DFT results

Crystal	Symmetry	Functional	Dense L/S contrast of the mask [%]	Mask ΔBF between two pitches [nm]
IrAl3	P63/mmc	Meep, on r2SCAN	93.0	5.7